Simulation summary

At the level of a mean-field microkinetic model on RPBE//rev-vdW-DF2 (worse than guessing on published processes), thermal ALD of HfSi from the hafnium precursor Hf(N(CH$_3$)$_2$)4 and the co-reactant Si$_2$H$_6$ on Si-terminated HfSi(210) (axes b < c < a) (doses: 10 Pa for 2 s then 100 Pa for 10 s, with 5 s purges) (remark: this model missed its lab check; growth from the precursor alone may be false; the model has no sink for the precursor's carbon, so any that stays limits growth; saturation is unsure, as dense layers rebuild the surface; no growth of HfSi; that may be false, as this functional puts deposition too far uphill) shows a net Hf growth per cycle (100 °C) of 0.00 atoms/nm², a net Si growth per cycle (100 °C) of 0.00 atoms/nm², a net Hf growth per cycle (200 °C) of 0.00 atoms/nm², a net Si growth per cycle (200 °C) of 0.00 atoms/nm², a net Hf growth per cycle (300 °C) of 0.00 atoms/nm² and a net Si growth per cycle (300 °C) of 0.00 atoms/nm².